Calculations on a free-standing (-201) film of 6 cation layers cut from β (C2/m) Ga2O3 (indexed on a 12.2 × 3.0 × 5.8 Å cell, 2×1 cell, with 4 H2O taken up on each face per 45 Å² cell) with LDA on r2SCAN+rVV10 geometries (remark: not checked against measurements) yield an energy relative to the bulk β (C2/m) phase and free H2O at 0 K of -244.2 meV per cation.